Simulation summary

formula & system & functional & remark & log10 of the rate coefficient for crossing the barrier, in s⁻¹, at 100 °C & log10 of the rate coefficient for crossing the barrier, in s⁻¹, at 200 °C & log10 of the rate coefficient for crossing the barrier, in s⁻¹, at 300 °C & log10 of the rate coefficient for crossing the barrier, in s⁻¹, at 400 °C \\
\hline
a-SiO2 with 4.1 OH/nm² & reaction O-H* + O-SiH3* → (O)2SiH2* + H2 (later ligand exchange; following O-H* + SiH3(NiPr2) → O-SiH3* + HNiPr2; the grafted Si is bonded to one O of the surface), 1.45 nm² surface cell & transition-state theory on ωB97M-V//r²SCAN+rVV10 & r2SCAN+rVV10 missed its lab check on barriers; one patch of a glass that a learned potential made & -6.4 & -2.7 & -0.4 & 1.3 \\